Simulation summary

We ran r2SCAN-D4/SMD//B3LYP-D4 on the aqueous cleavage of the Si-O bond of Si(OH)2F-OSi(OH)3 (a cluster model of SiO2) by water (helped by acetic acid) (3 further explicit waters, etchant at 1 mol/L, associative path) (remark: this method missed its lab check) and found that its Gibbs free energy of the reactant complex relative to the separated reactants at 25 °C is -9.8 kJ mol⁻¹, its ΔG_TS1 relative to the sum of the isolated reactants (Si–O bond making, T = 25 °C) is 28.6 kJ mol⁻¹, its Gibbs free energy of the first intermediate (adduct) relative to the separated reactants at 25 °C is 23.4 kJ mol⁻¹, its Gibbs energy ΔG at 25 °C of transition state 2 (2 hydrogen transfers) referenced to infinitely separated reactants is 41.9 kJ mol⁻¹, its Gibbs free energy of the second intermediate (adduct) relative to the separated reactants at 25 °C is 38.5 kJ mol⁻¹ and its ΔG(TS3, Si–O cleavage) vs. separated reactants at 25 °C is 45.7 kJ mol⁻¹.
We ran r2SCAN+rVV10 on the removal of one surface atom as HfF4(g) on initially clean m-HfO2(001) after O → 2 F exchange at 11.4 O/nm² (rearranged structure) (1.05 nm² cell) (remark: not checked against measurements; a rebuilt layer, which a real surface needn't reach; an upper bound) and found that its removal energy at the easiest site found, with any ligands taken from the surface is 6.56 eV.
We ran scalar-relativistic r2SCAN on an isolated pair of neutral Br and Ta atoms (lowest electronic state found, relative to the separate atoms) (remark: not checked against measurements; lacks spin-orbit coupling, which matters here) and found that its interatomic potential energy U(r) at r = 1.8 Å is 2.189 eV, its interatomic potential energy U(r) at r = 2 Å is -1.936 eV and its interatomic potential energy U(r) at r = 2.2 Å is -3.714 eV.
We ran HSE06 on Ni_S in free-standing monolayer 2H-WS2 (remark: such sites, shapes and spins missed their lab check) and found that its overall spin moment when the charge is -1 is 1 μB, its shortest Ni–W interatomic distance at charge -1 is 2.48 angstrom and its QB(Ni) at q = -1 is 0.02 e.
When the V_O–F_O pair in alpha-quartz SiO2 [P3_221, No. 154] (charge -1, atom: F with 1 Si at 1.72 Å, part of the defect) is calculated with HSE06 ΔSCF on r2SCAN geometries (remark: such values missed their lab check, which had only other elements), the F 1s core-level binding energy shift relative to substitutional F on the O site in charge state +1 is -7.21 eV.
When the reaction Rh(MeCp)(chd)* + O* → Rh(chd)* + cyclo[C(CH3)(O)CHCHCHCH]* on Rh(211) (chd: 1,3-cyclohexadiene) is calculated with rev-vdW-DF2 (remark: this method puts whole depositions too far uphill), the reaction energy at infinite separation of the adsorbed species is -1.09 eV.
We ran rev-vdW-DF2 on NO(ads) on NiSi(111) with Ni/Si termination (remark: this method missed its lab check) and found that its ΔE_ads (negative for stable adsorption) is -2.82 eV and its energy of formation from NH3(g), H2O(g) and H2(g) is 1.39 eV.
We ran r2SCAN+rVV10 on the ligand transfer F* + SiCl2(CH3)2 → Cl* + SiFCl(CH3)2, which hands Cl to a top Zr atom (originally bonded to 5 F and 3 O) on fluorinated monoclinic ZrO2(-111), with 18.0 F per nm² (1.33 nm² cell) (remark: the starting site has a lower form; the surface is metastable, as it has a lower form) and found that its qTS(Zr) of the reacting atom (Bader) is 2.75 e, its qTS(F) of the reacting atom (Bader) is -0.83 e, its qTS(Si) of the reacting atom (Bader) is 2.95 e and its qTS(Cl) of the reacting atom (Bader) is -0.62 e.
When gaseous SeOF2 (name: difluorooxoselenium) is calculated with ωB97M-V//ωB97X-D3(BJ), the EA_adiab is 2.00 eV.
When the S_O defect in InGaZnO4 [P2/m, No. 10] (with its cations ordered, on the O site with 3 In + 1 Zn neighbours at a mean 2.12 Å, net spin 0 μB at charge +4 and 1 μB at charge +3) is calculated with HSE06 + one-dimensional multiphonon theory (remark: it has rearranged away from the named sites; one charge is never the lowest (negative U); an unsure charge correction; from an extrapolated curve; other routes probably dominate; such values missed their lab check badly, and real capture can be far faster), the direct non-radiative multiphonon capture cross-section for electrons at 300 K, defect initially in charge state +4 is 5.7e-17 cm², the direct non-radiative multiphonon capture cross-section for electrons at 150 K, defect initially in charge state +4 is 1.5e-18 cm², the direct non-radiative multiphonon capture cross-section for electrons at 450 K, defect initially in charge state +4 is 2.9e-16 cm², the electron trapping coefficient at 300 K via direct multiphonon emission, trap charge state +4 prior to capture is 1.3e-09 cm³/s and the activation energy of the electron capture cross-section near 300 K, charge state +4 is 0.12 eV.
When a C atom (bonded to 3 H and C) of intact adsorbed EtSH on bare Ru(0001) surface (coverage 0.99 per nm²) is calculated with PBEsol ΔSCF on r2SCAN+rVV10 geometries (remark: its lab check passed, but had no case like this; at best metastable, as a reacted form is lower), the EB(C 1s) (EF = 0, calibrated to one experimental line) is 285.07 eV.
When Si(nPr)Cl3 adsorbed on Si(100)-(2×1), with one Cl on each dimer atom (coverage 0.85 per nm², intact) is calculated with ωB97M-V//r2SCAN+rVV10 (remark: not checked against measurements), the binding energy to the surface (negative if bound) is -0.46 eV.
When the isolated neutral Na–Pd diatomic system (lowest electronic state found, head-on collision, by centre-of-mass energy) is calculated with scalar-relativistic ωB97M-V (remark: not checked against measurements), the r_min at 1000 eV is 0.4981 angstrom and the r_min at 3000 eV is 0.3293 angstrom.
When Ta at the coincidence interface of Ru(0001) with bcc Ta(110) (substituting on the most open Ru site, one solute atom per 0.76 nm², matched at 6:5 surface cells, rotated by 19.5°, Ta strained by 0.2% and -1.8%) is calculated with r²SCAN (remark: not checked against measurements; an idealized interface, with no sites tried inside the Ta), the segregation energy relative to a substitutional site in bulk Ru (negative = favorable segregation) is 0.32 eV.
We ran TASK on an O vacancy with added F near the interface of SiO2 on Si0.75Ge0.25(001) strained to Si (1.8 Å into the amorphous SiO2 from interface 1) (remark: one site in one model; its depth differs with its charge; the same calculation in HSE06 missed its lab check) and found that its Et − Ev (+1/0), Si0.75Ge0.25 is 0.26 eV.
We ran PBE0-D3(BJ)//ωB97X-D3(BJ) on the gas-phase dissociative ionization e⁻ + Ru(chd) → Ru⁺ + chd + 2 e⁻ (chd: 1,3-cyclohexadiene) (remark: not checked against measurements; an atom's spin-orbit lowering may be too small) and found that its thermodynamic energy threshold E_thr at 0 K is 9.56 eV.